crystal & system & theory & on-site force constant of Pb (softest direction) [eV/Å²] & on-site force constant of Pb (intermediate direction) [eV/Å²] & on-site force constant of Pb (stiffest direction) [eV/Å²] \\
\hline
wurtzite ZnO & substitutional lead on the zinc site (Pb_{Zn}), charge-neutral & DFT-HSE06 & 11.6 & 12.2 & 12.2 \\